Calculated properties

Q: What does r2SCAN give for Sc2TiFe5Co (P-3m1)?
A: The density is 6.24 g/cm³, the energy above competing phases is 12 meV/atom, the cohesive energy is 4.76 eV/atom and the states at Fermi level is 0.46 per eV per atom.

Q: What does PBEsol give for Na6Ba2SrTe6 (R-3, rhombohedral)?
A: The bulk modulus is 26 GPa.

Q: What does r2SCAN give for Ag4HgCdGe2S8 (P-4, tetragonal)?
A: The volume is 23.1 Å³/atom.

Task: estimate the r2SCAN result for BeSiB2 (102) (I41/amd, tetragonal).
Answer: surface energy 1.54 J/m2

Task: estimate the r2SCAN result for HgBeSe2 (102) (I-42d, tetragonal).
Answer: ionization potential 5.93 eV

Q: What does r2SCAN give for Nb2OsAl3 (P63/mmc)?
A: The shear modulus is 105 GPa and the Young's modulus is 266 GPa.

Task: estimate the r2SCAN+U result for Fe5V(PO4)6 (R3, rhombohedral).
Answer: shear modulus 47 GPa and Young's modulus 128 GPa

Q: What does r2SCAN+rVV10 give for V7S15 (P-1)?
A: The shear modulus is 30 GPa and the Young's modulus is 74 GPa.

Q: What does r2SCAN+rVV10 give for ScSnS2Br (Pnma, orthorhombic)?
A: The volume is 25.1 Å³/atom.

Task: estimate the r2SCAN result for the (51-1) surface of Pd8AuZn2 (C2/m).
Answer: surface energy 1.40 J/m2

Q: What does r2SCAN give for the (001) surface of AgVMoTeO8 (C2)?
A: The adsorption energy of H2O on a metal or metalloid ion is -0.90 eV, the adsorption energy of NH3 on a metal or metalloid ion is -1.17 eV and the adsorption energy of H2O on a metal or metalloid ion less that of NH3 is 0.27 eV.

Q: What does r2SCAN give for the (11-20) surface of Pt6InGa5 (P-62m) (slab: large)?
A: The adsorption energy of H by r2SCAN is -0.37 eV.